Calculated properties

1. Cl18 Sc1 Ti8 (space group No. 1): r2SCAN+U+rVV10 net spin moment 0.00 Bohr magnetons per atom
2. S8 Ta3 Ti1 (space group No. 160): r2SCAN+rVV10 volume per atom 19.6 Å³ per atom
3. Cl4 H5 P1 (space group No. 8): r2SCAN+D4 net spin moment 0.00 Bohr magnetons per atom
4. K2 Ni1 O6 Os1 (space group No. 225): r2SCAN+U crystal density 5.81 g/cm3, energy relative to competing phases 49 meV per atom
5. Bi1 F6 K3 (space group No. 14): r2SCAN+rVV10 calculated band gap Eg 5.42 eV
6. F1 O3 Ta1 Zn1 (space group No. 4): hybrid DFT (HSE06) calculated min. direct gap 5.32 eV
7. C5H4Se3 (space group No. 36): r2SCAN+D4 crystal density 2.77 g/cm3, energy relative to competing phases 249 meV per atom
8. Eu2 F3 I1 (space group No. 164): DFT (r2SCAN) maximum local magnetic moment 6.76 Bohr magnetons, magnetisation μ0M 1.37 T, energy by which FM order is favored over the best competing order 1 meV per magnetic atom